Simulation summary

We ran r2SCAN+rVV10 on Ba21P4S14 (space group C2/m, no. 12) (spin-paired calculation) and found that its volume per atom is 37 Å³ per atom.

We ran r2SCAN on KCu2SiS4 (space group Pbcm) and found that its net magnetization is 0.0 μ_B/atom.

When ZrNi4Si2 (space group P42/mnm, no. 136) is calculated with r2SCAN, the bulk elastic modulus is 200 GPa.

We ran r2SCAN on CuZn2Al (space group Pmm2) (partner: Cu(111), face: (1 0 0)) and found that its adhesion work on the Cu(111) surface (r2SCAN meta-GGA) is 2.29 J/m² and its ratio of work of adhesion to work of cohesion for the interface with Cu(111) (DFT-r2SCAN) is 0.73.

We ran r2SCAN on Zn3BN3 (space group R3c, no. 161) and found that its D_calc is 5.60 g/cc and its crystal binding energy relative to isolated atoms is 3.85 eV/atom.

We ran r2SCAN on PbSn3O8 (space group P-421m) and found that its volume per atom is 13 Å³ per atom.

When a neutral N vacancy in FeHfN2 (space group P3m1) (N-rich) is calculated with r2SCAN, the formation energy is 2.4 eV.

When Ti5Ta2Re3Ni2Cu6 (space group P4/mmm, no. 123) is calculated with r2SCAN (remark: the magnetic order is undecided), the max. atomic moment is 0.36 μB, the net magnetization is 0.03 T, the abs(P(EF)) is 1 % and the min(E_non-FM) − EFM is -1 meV per magnetic atom.

When ThRu3 (space group R-3m, no. 166) is calculated with r2SCAN, the D_calc is 12.46 g/cc, the energy relative to competing phases is 89 meV atom⁻¹, the crystal binding energy relative to isolated atoms is 6.39 eV/atom and the density of states at the Fermi energy is 0.93 per eV per atom.

When the (111) Co3Ni surface (space group Pm-3m, no. 221) is calculated with the study of a molecule's splitting in DFT (r2SCAN, on a path from the gas that only a learned potential relaxed) (remark: on (111)), the r2SCAN E_act for surface dissociation of H2S (gas-phase initial state) is 0.00 eV.

When MnPtCd (space group Imm2, no. 44) is calculated with r2SCAN, the ΔEf is -0.4 eV/atom.

When KCu3O4 (space group P4/mmm, no. 123) is calculated with r2SCAN+U, the theoretical band gap is 1.0 eV.